DFT results

ordered Ga0.5Al0.5BN2 (space group Amm2), under biaxial strain of +1.6% in the (001) plane by r2SCAN meta-GGA -> longest Al–neighbour distance in the first coordination sphere 1.854 Å, strain perpendicular to the (001) plane -1.086 %
InGa5P5As (space group P3m1) by r2SCAN meta-GGA -> lowest zone-centre optic mode frequency (negative when imaginary) 44.22 cm^-1, average lattice thermal conductivity at room temperature 32.81 W m-1 K-1, κ_lat ⊥ c at room temperature 38.33 W m-1 K-1, isotopically pure lattice thermal conductivity κ_pure at room temperature, averaged over x, y and z 33.98 W m-1 K-1
RbNaCaH4 (space group I4mm) by evGW0@r²SCAN -> computed min. direct gap 6.268 eV
CdGaSbSe (space group R3m) by HSE06 hybrid DFT -> computed electronic band gap 0.90 eV
Ca2MgO3 (space group Immm) by r2SCAN meta-GGA (remark: without LO-TO splitting) -> highest optical phonon frequency at Γ 480 cm^-1
ordered In0.25Ga0.75Sb0.75As0.25 (space group Pmm2), +1.5% [100] uniaxial strain by HSE06 hybrid DFT -> computed electronic band gap 0.27 eV
VSCl (space group C2/m) by r²SCAN+D3(BJ) (remark: doubtful) -> average volume per atom 19.9 Å³/atom
NbNiPt (space group C2/c), under biaxial strain of +3% in the (001) plane by PET-MAD-S 1.6 (machine-learned potential) -> lowest zone-centre optic mode frequency (negative when imaginary) 78.50 cm^-1